CsGa₃S₅ in No. 14 was studied in r2SCAN meta-GGA, where its electronic permittivity by r2SCAN equals 4.34.
Hf₄Zr₆Co₉AuSn₂Bi₈ in No. 81 (temperature: 900, carriers: electrons, doping: 19) was studied in r²SCAN's bands with HSE06's correction to the gap (with spin-orbit coupling), where its calculated band gap with spin-orbit coupling equals 1.17 eV.
Within r²SCAN+rVV10, K₂ZnI₄ in No. 4 is found to have an energy of formation of -1.27 eV/atom.
CuSiP2 in I-42d was studied in r2SCAN meta-GGA, where its calculated band gap equals 0.00 eV.
Hf2GeSiTe2 in P-4m2 was studied in r2SCAN meta-GGA, where its density equals 8.43 g/cm³, its energy above competing phases equals 10 meV/atom, its cohesive energy equals 5.07 eV/atom and its states at Fermi level equals 0.21 per eV per atom.
Within the Bethe-Salpeter equation (on r²SCAN's bands), PbHfCl₆ in No. 148 is found to have a binding energy of the lowest singlet exciton by the Bethe-Salpeter equation of 0.786 eV, a height of the first bright exciton above the lowest singlet of 48 meV, a separation of the lowest singlet from the first that isn't dark of 48 meV, a total oscillator strength of the first bright exciton of 2.39 per nm³, a best-polarised oscillator strength of the first bright exciton of 7.2 per nm³ and a height of the lowest singlet exciton above the lowest triplet of 134.0 meV.
CdIn₃AsSe₄ in No. 160 (carriers: electrons) was studied in HSE06 hybrid DFT, where its least vertical distance from the electrons' band to the next, near its edge, in HSE06, up to 5 eV equals 1.51 eV.
Within r²SCAN+rVV10 with the gap of HSE06, with independent particles, AgGa₃Sb₂Te₂ in No. 115 is found to have a film's extinction coefficient k at 365 nm of 1.53 and a film's refractive index n at 365 nm of 3.55.
Li3BO in R-3m (spin-orbit: if heavy) was studied in anisotropic Eliashberg theory in r²SCAN, where its superconducting temperature by anisotropic Eliashberg theory in r2SCAN, with any correction for spin-orbit coupling equals 20.8 K.
KNaPb₂Mg₂In₂Se₈ in No. 12 was studied in r2SCAN meta-GGA, where its energy of formation equals -0.99 eV/atom.
Sr6NiIn2 in P-62m was studied in GGA-PBEsol, where its shear modulus equals 10 GPa and its Young's modulus equals 25 GPa.
KSnS2 in P63/mmc was studied in rev-vdW-DF2, where its net moment equals 0.00 μB/atom.